DFT results

When a Mg dopant on a Si site in zinc-blende silicon carbide (charge -2, no free-carrier scattering, 1e20 defects/cm³) is calculated with HSE06 (partly with r2SCAN force constants) + T-matrix and Boltzmann transport (remark: the same calculation in r2SCAN missed its lab check on dopants that give free carriers; the defect's scattering is probably a little low; may not be converged in the phonon mesh), the lattice thermal conductivity reduction at 300 K is 35 % and the added lattice thermal resistivity Δ(1/κL) at 300 K is 0.99 m K/kW.